3R-Lu2CCl2 was studied in r2SCAN+D4, where its magnetic moment equals 0.0 μB/atom.
ThTe2Br2 (space group C2/m) was studied in r2SCAN+rVV10 (remark: or more), where its hole effective mass in the heaviest direction equals 50 mₑ.
Y2GeB2 (space group Cmmm) was studied in r2SCAN, where its ΔHf equals -0.6 eV per atom.
KCaPt6B2 (space group P6/mmm) was studied in r2SCAN, where its magnetic moment equals 0.0 μB/atom.
ZrCu4Ag (space group F-43m) was studied in r2SCAN, where its ΔHf equals -0.2 eV per atom.
Cs2PtTe (space group P-3m1) was studied in r2SCAN+rVV10, where its magnetic moment equals 0.0 μB/atom.
ZrBe2 (space group P6_3/mmc) was studied in linear response in PBEsol, where its electron-phonon coupling strength equals 0.28.
Sr2PbWO6 (space group P2_1/c) was studied in r2SCAN, where its hole effective mass in the heaviest direction equals 0.82 mₑ, its energy separation to the next band at the valence band maximum equals 0.00 eV, its minimum energy separation to the next conduction band for states near the CBM equals 0.24 eV, its minimum splitting between the top two valence bands near the VBM equals 0.00 eV, its splitting between the spin-up and spin-down conduction band minima equals 0.00 eV and its splitting between the spin-up and spin-down valence band maxima equals 0.00 eV.
Within phonons alone in PBEsol, at 300 K, Zr2Nb5Zn (space group P4/mmm) is found to have an electron λ_mfp(300 K) of 2.4 nm.
Within r2SCAN, SnS2 (space group I-42d) (temperature: 600, doping: 20) is found to have an n-type S²σ along the optimal axis normalised to the polycrystalline value of 1.07.
YbAg5 (space group P6/mmm) was studied in r2SCAN, where its density equals 9.60 g cm⁻³, its energy relative to competing phases equals 31 meV atom⁻¹, its cohesive energy equals 2.87 eV per atom and its D(EF) equals 0.48 per eV per atom.
bismuthinite (Bi2S3) (space group Pnma) was studied in r2SCAN, of the electrons alone, at long wavelengths, where its birefringence δ equals 0.527 and its real part of the refractive index equals 3.447.